At the PBEsol on r²SCAN+rVV10 geometries level, (Nb, N) co-substituted perovskite SrHfO3 (1 Nb on Hf sites and 1 N on O sites per 8 formula units) (lowest-energy configuration found, zero stress, space group P1, pseudocubic axes with a ≤ b ≤ c) (remark: not checked against measurements) shows a site-averaged aa component of the Nb Born effective charge tensor of 6.30 e, a mean Nb BEC along b of 6.32 e, an average dynamical effective charge of niobium in the c direction of 6.52 e, a site-averaged aa component of the O Born effective charge tensor of -2.83 e, a mean O BEC along b of -2.84 e and an average dynamical effective charge of oxygen in the c direction of -2.71 e.
At the transition-state theory with Eckart tunneling on r²SCAN-D4//ωB97X-D3(BJ) level, the gas-phase reaction Ru(dmbd)(CO)2 + Si(NH2)4 → RuH(NHSi(NH2)3)(dmbd)(CO)2 (second reactant: a molecular model of an amino group; surface modeled: silicon nitride; dmbd: 2,3-dimethylbutadiene) (remark: not checked against measurements; the pair has a much lower bound form, so the molecule may stay on the site instead; part of the path wasn't followed, so the barrier may be higher) shows a log₁₀ of the second-order rate constant (cm³ molecule⁻¹ s⁻¹) in the infinite-pressure limit at 100 °C of -25.6, a log₁₀ of the second-order rate constant (cm³ molecule⁻¹ s⁻¹) in the infinite-pressure limit at 200 °C of -23.6, a log₁₀ of the second-order rate constant (cm³ molecule⁻¹ s⁻¹) in the infinite-pressure limit at 300 °C of -22.2 and a log₁₀ of the second-order rate constant (cm³ molecule⁻¹ s⁻¹) in the infinite-pressure limit at 400 °C of -21.2.
According to PBEsol on HSE06 geometries, an O_{N}-V_{N} pair in w-aluminum nitride (charge -1, spin 1/2, about Cs symmetry, nucleus: N with 4 Al at 1.88 to 2.01 Å, 2.01 Å from the atom with the most spin, mean of 2 alike) has an isotropic hyperfine parameter A_iso of ¹⁴N of 18.9 MHz, a ¹⁴N dipolar HFCC A_dip (A∥ = A_iso + 2A_dip) of 1.51 MHz, a ¹⁴N NQCC of 0.66 MHz and a local spin population from Voronoi analysis of 0.037 electrons.
At the r²SCAN+rVV10 level, a freestanding (-101)-oriented monoclinic Hf0.5Zr0.5O2 (P21/c) thin film with a thickness of 8 cation layers (alternating Hf/Zr layers, coverage of 4 H2O per 35 Å² surface cell on each side) (remark: this method missed its lab check) shows a γ_surf (mean of both faces, relative to the crystal and free H2O at 0 K) of -0.63 J/m² and a ΔE per adsorbed H2O with respect to the clean film (negative when adsorption is favored) of -1.288 eV.
According to ωB97X-D3(BJ), gaseous WCl4(OH)⁺ (singlet, cation of: tetrachloro(hydroxo)tungsten) has a shortest W–Cl bond length (central atom to ligand) of 2.204 Å, a longest W–Cl distance from the central atom to a ligand of 2.233 Å, a W–O distance of 1.807 Å, a smallest angle subtended at tungsten by two bonded chlorine atoms of 89 °, a widest angle at tungsten between two W–Cl bonds of 121 ° and a smallest angle between W–Cl and W–O bonds at the same W atom of 90 °.
At the r²SCAN+rVV10 level, the reaction Si2H6(g) + H* → Si2H5* + H2(g) (exchange with a surface group; the molecule's Si atom gives one of its own H atoms to the leaving group, and takes the surface's) at a surface Ge atom next to Ge on H-covered Si(001)-2×1 (2.36 nm² cell) shows a Si–Ge distance for the bond formed in the reaction, in the product of 2.39 Å and a Si–H distance for the bond formed in the reaction, in the product of 1.49 Å.
According to HSE06 on r²SCAN geometries, a Zn atom (bonded to 4 O; 3.44 Å from the defect) at an O vacancy holding one H (charge -1; as H on metal; the missing O was bonded to 1 Ga and 2 Zn; nearest metals Zn at 1.6 Å, Ga at 1.6 Å, Zn at 2.2 Å, Zn at 2.6 Å and In at 3.3 Å) in amorphous In-Ga-Zn oxide (In:Ga:Zn = 2:1:1) (remark: such values missed their lab check; a learned potential made the glass; the structure isn't a minimum in HSE06; it may ionize in a larger cell; metals trap two of the electrons, and in HSE06 such forms are almost never as stable as charge +1) has a ⁶⁷Zn C_Q of -10.9 MHz.
At the optB88-vdW//r²SCAN+rVV10 level, the reaction [C2H3O2]* + Hf(NO3)4 → NO3* + [C2H3O2]Hf(NO3)3* at a full inhibitor layer of acetic acid (bound by AcOH → C2H3O2* + ½ H2; 6.7 per nm²), less one molecule per cell, on bare Cu(111) (1.48 nm² cell) (remark: not checked against measurements) shows a ΔEr for forming the adsorbed products from the non-interacting reactants of -1.37 eV.
According to ωB97M-V//PBE0-D3(BJ), the gas-phase reaction GaCl2(OCH2CF3) → GaCl2 + OCH2CF3 (remark: not checked against measurements) has a ΔH_diss(298 K) of the bond of 362.4 kJ mol⁻¹, a ΔG (298 K, 1 bar) of 307 kJ mol⁻¹, a ΔG (500 K, 1 bar) of 267 kJ mol⁻¹ and a ΔG (700 K, 1 bar) of 226 kJ mol⁻¹.
At the r²SCAN+rVV10//rev-vdW-DF2 level, Ni(CH3N(CH2)CH2CH2N(CH3)CH3) adsorbed on Ni/Si-terminated NiSi(111) (remark: the same calculation in rev-vdW-DF2 missed its lab check) shows a formation energy referenced to solid Ni and gas-phase CH4, NH3 and H2 of 3.79 eV.
At the r²SCAN on an unrelaxed geometry taken from a crystal level, gaseous Mo(iPr-amd)(C5Me5)(CO)2 (from the crystal with space group Pnma, 4 formula units per primitive cell) shows an energy of the S = 1 state relative to the S = 0 state of 183 kJ/mol.
At the ωB97M-V/SMD//B3LYP-D4 level, the aqueous reaction with reactants H2O and GeF(OH)2(SiH3) and products GeF(OH)3 and SiH4 (solutes in molecular (undissociated) form, 1 M in pure water, implicit solvation only) (remark: checked against only a few measurements) shows a ΔG of reaction (25 °C) of -21.8 kJ mol⁻¹ and a ΔrE (electronic) of -3.1 kJ mol⁻¹.
At the ωB97M-V/SMD//B3LYP-D4 level, the sixth transition state in the aqueous cleavage of the Si-N bond of Si(NH2)2F-NHSiH3 (a cluster model of silicon nitride) by HF (3 further explicit waters, etchant at 1 mol/L, associative path; at this point: Si-N breaks) shows a Si(central)–N(leaving) Wiberg index of 0.13, an IAO net charge q(Si) of the central atom of 1.89 e and a net atomic charge of the leaving N from IAO population analysis of -0.99 e.
At the PBEsol on r²SCAN+rVV10 geometries level, a zero-bias MIM junction of FE Hf0.5Zr0.5O2(001) (Pca2_1) with W(110) on both sides (8 cation planes thick, ordered alloy, bcc W strained to fit the film, abrupt single-domain model, polarization counted from cubic fluorite, with Ta in place of all the outermost cations and 1/2 O added for each outermost cation at its top interface, polarized away from the top interface) (remark: not checked against measurements) shows an out-of-plane electric field in the film (negative when opposite to the polarization) of 0.1 MV/cm.
According to ωB97M-V//ωB97X-D3(BJ), the vapor-phase conversion of MoO2Br2 and CO to MoOBr2 and CO2 via oxygen transfer (remark: this method missed its lab check on activation energies) has a transition-state enthalpy relative to the separated reactants at 298 K for the triplet pathway of 242.4 kJ mol⁻¹.
At the r²SCAN+rVV10 level, HfCl4 adsorbed on a full inhibitor layer of benzotriazole (bound by benzotriazole → C6H5N3*; 1.9 per nm²) on bare Ru(0001) surface (1.57 nm² surface unit cell) (remark: not checked against measurements) shows an energy of molecular adsorption, with negative values meaning bound of -2.61 eV.
According to r2SCAN meta-GGA, regular Si-O bond near the a-SiO2/a-InGaZnO4 interface (0.4 Å into the amorphous InGaZnO4 from interface 1, total charge 0, reaction: Si-O + H2S → Si-SH + H-O) (remark: one path at one site in one model; not checked against measurements) has an Ea,fwd of 3.62 eV, a barrier height for the reverse reaction of 2.17 eV and an energy of reaction (final minus initial state) of 1.45 eV.
According to transition-state theory on r²SCAN+rVV10, MoOF4 adsorbed on wurtzite CoO(0001) with 5.7 bridging OH per nm² (a model of native cobalt oxide) (1.40 nm² surface unit cell) (remark: not checked against measurements; includes a rearrangement of the surface) has an Arrhenius activation energy of molecular desorption at 250 °C of 2.76 eV, a log10 of the frequency factor for molecular desorption in s⁻¹ at 250 °C of 17.6, a log10 of the rate constant for non-dissociative desorption in s⁻¹ at 150 °C of -15.4, a log10 of the rate constant for non-dissociative desorption in s⁻¹ at 250 °C of -9.0, a log10 of the rate constant for non-dissociative desorption in s⁻¹ at 350 °C of -4.8 and a log10 of the rate constant for non-dissociative desorption in s⁻¹ at 450 °C of -1.7.
According to B3LYP-D4/C-PCM with 12 explicit outer waters, aqueous [SnCl3(OH)]²⁻ (seesaw, singlet) (remark: a species often fell apart among outer waters) has a mean length of the Sn–Cl bonds of 2.796 Å, a mean tin–oxygen distance for coordinated OH⁻ of 2.124 Å, a total number of HBs donated to the outer solvating waters of 0.00 and a nHB accepted from outer-shell waters of 8.
At the transition-state theory on optB88-vdW//r²SCAN+rVV10 level, the reaction [C6H6N]* + MoO2Cl2 → Cl* + [C6H6N]MoO2Cl at a full inhibitor layer of aniline (bound by aniline + OH* → C6H6N* + H2O; 3.9 per nm²), less one molecule per cell, on non-crystalline Ta2O5 with 4.7 surface OH groups per square nanometer (1.27 nm² supercell, gas pressure 10 Pa) (remark: not checked against measurements; one patch of a glass that a learned potential made; the slab has a lower form; with estimated vibrations) shows a log10 of the rate constant from the adsorbed state in s⁻¹ at 400 °C of 7.5.
At the r2SCAN meta-GGA level, N on O's site in amorphous In-Zn oxide (In:Zn = 1:2) (charge 0, with N bonded to Zn at 1.92 Å, Zn at 2.00 Å, Zn at 2.06 Å, Zn at 2.11 Å, Zn at 2.19 Å) (remark: a learned potential made the glass) shows a net charge on that N (Bader partitioning) of -1.29 e.
According to r²SCAN on HSE06 geometries, B on Si's site next to B on Si's site in β-Si3N4 (P63/m) (charge -1, spin 1/2, about Cs symmetry, nucleus: N with 1 B at 1.59 Å and 2 Si at 1.73 Å, 2.65 Å from the atom with the most spin, mean of 2 alike) has a ¹⁴N NQCC of -2.57 MHz and a local spin population from Voronoi analysis of 0.020 electrons.
At the LAK on r²SCAN geometries level, an O atom (bonded to 4 In at 2.10 to 2.35 Å) in a-InGaZnO (In:Ga:Zn = 10:1:1) (pristine, quenched model 3) (remark: such values missed their lab check; a learned potential made the glass) shows a C_Q(¹⁷O) of -2.32 MHz.
According to harmonic transition-state theory on r²SCAN+rVV10//rev-vdW-DF2, the reaction AlClF2* → AlClF* + F* on Al/Rh-terminated RhAl(110) (remark: the same calculation in rev-vdW-DF2 missed its lab check on barriers) has a log10 of the forward rate coefficient in s⁻¹ at 200 °C of 5.6, a log10 of the forward rate coefficient in s⁻¹ at 300 °C of 7.0, a log10 of the forward rate coefficient in s⁻¹ at 400 °C of 7.9, a common logarithm of the rate constant of the back reaction in s⁻¹ per site, at 300 °C and unit coverages of 11.3 and a log10 of the reactive sticking probability at 300 °C of 0.0.